DFT results

Within AM05, monoclinic CdO$_8$Sn$_3$Zn (Cm, #8) (remark: doubtful: the cell and its end members may not have kept one structure) is found to have a mixing enthalpy with respect to C2/m Cd$_2$Sn$_3$O$_8$ and C2/m Zn$_2$Sn$_3$O$_8$ of 7.411 meV/atom.